Simulation summary

compound, case, functional, remark, Zn 2p3/2 XPS peak position on a binding-energy scale zeroed at the adsorbate-free surface's vacuum level and calibrated with one measured line [eV]
pristine surface of amorphous InGaZnO₄, "surface Zn atom (bonded to 3 O; 1.2 Å below the adsorbate-free surface's top heavy atom) beside intact adsorbed SiMe3(NHSiMe3), adsorbate coverage of 0.86 per nm²", r2SCAN ΔSCF on r2SCAN+rVV10 geometries, "its lab check passed, but had no case like this; one small patch, and a learned potential made the glass; its calibration, in a metal, may not carry over; a bond of the surface opens", 1027.44
pristine (101̄0)-oriented slab of wurtzite-phase ZnO, "surface Zn atom (bonded to 3 O, and to O of the adsorbate; 0.1 Å below the adsorbate-free surface's top heavy atom) beside the adsorbed product of the step MoO2Cl2 → MoO2Cl* + Cl*, adsorbate coverage of 0.75 per nm²", r2SCAN ΔSCF on r2SCAN+rVV10 geometries, "its lab check passed, but had no case like this; its calibration, in a metal, may not carry over; the product may have lower forms", 1026.30